Simulation summary

Compound; Case; Functional; Remark; Result
gaseous ReOF2; name: difluorooxorhenium; CCSD(T)//ωB97X-D3(BJ); "not checked against measurements; a ground state's spin is unsure"; "ionization energy (adiabatic) 9.63 eV; adiabatic electron affinity (EA_a) 1.67 eV"
gaseous IrI2; name: iridium diiodide; r2SCAN-D4//ωB97X-D3(BJ); "not checked against measurements; a ground state's spin is unsure"; ionization energy (adiabatic) 8.92 eV
gaseous NCO; name: the neutral radical of the isocyanato ligand; B2GP-PLYP-D3(BJ)//ωB97X-D3(BJ); -; "ionization energy (adiabatic) 11.71 eV; adiabatic electron affinity (EA_a) 3.60 eV"
gaseous AlH2(CF3); name: dihydrido(trifluoromethyl)aluminium; r2SCAN-D4//ωB97X-D3(BJ); not checked against measurements; "ionization energy (adiabatic, cation rearranged) 9.48 eV; E(neutral) − E(anion) with both at the neutral equilibrium geometry 0.79 eV; adiabatic electron affinity (EA_a) 1.21 eV; anion vertical detachment energy 1.96 eV"
gaseous IrFCl3; name: trichlorofluoroiridium; PBE0-D3(BJ)//ωB97X-D3(BJ); not checked against measurements; "ionization energy (adiabatic) 9.96 eV; E(neutral) − E(anion) with both at the neutral equilibrium geometry 4.16 eV; adiabatic electron affinity (EA_a) 4.30 eV; anion vertical detachment energy 4.47 eV"
gaseous Ru(allyl)Br; name: (allyl)bromoruthenium; CCSD(T)//ωB97X-D3(BJ); "not checked against measurements; a ground state's spin is unsure"; ionization energy (adiabatic) 7.91 eV
gaseous GaEt; name: ethylgallium; CCSD(T)//ωB97X-D3(BJ); not checked against measurements; ionization energy (adiabatic) 7.47 eV
gaseous ZnF2; name: zinc difluoride; PBE0-D3(BJ)//ωB97X-D3(BJ); not checked against measurements; "ionization energy (adiabatic) 13.18 eV; E(neutral) − E(anion) with both at the neutral equilibrium geometry 0.41 eV; adiabatic electron affinity (EA_a) 0.95 eV; anion vertical detachment energy 2.19 eV"